r²SCAN predicts that the (01-12) surface plane of Sr3Lu4O9 (strontium lutetium oxide) [R32, #155] (remark: perhaps lowered by a distortion) has a surface energy σ of 1.08 J/m2.